First-principles data

[r2SCAN+rVV10 and r2SCAN] CH3NH3AsO2·H2O in No. 4: strongest Raman line = 447 cm-1, strongest Raman line percent of area = 13, strongest Raman line efficiency = 73 ×10⁻⁹ per cm per sr, total Raman efficiency = 570 ×10⁻⁹ per cm per sr, mean electronic permittivity = 2.58